Computed values

## NiTa (space group Pmma, No. 51)
r²SCAN, from the Fermi surface results
direction-averaged plasma frequency: 5.39 eV

## D019 Ir3W (space group P6_3/mmc, No. 194)
r²SCAN, from the Fermi surface results
direction-averaged plasma frequency: 4.98 eV

## Co3AlSi5 (space group Imm2)
r²SCAN, from the Fermi surface results
direction-averaged plasma frequency: 5.89 eV

## BaRu2Al9 (space group P6/mmm)
r²SCAN, from the Fermi surface results
direction-averaged plasma frequency: 3.64 eV

## Co2PaSi2 (space group I4/mmm, No. 139)
r²SCAN, from the Fermi surface results
direction-averaged plasma frequency: 3.21 eV

## Al7Ru5Zn (space group P-1, No. 2)
r²SCAN, from the Fermi surface results
direction-averaged plasma frequency: 3.05 eV

## AlCo4Ni4Pt (space group Cmmm, No. 65)
r²SCAN, from the Fermi surface results
direction-averaged plasma frequency: 4.53 eV

## LaNiSi (space group I4_1md, No. 109)
r²SCAN, from the Fermi surface results
direction-averaged plasma frequency: 2.72 eV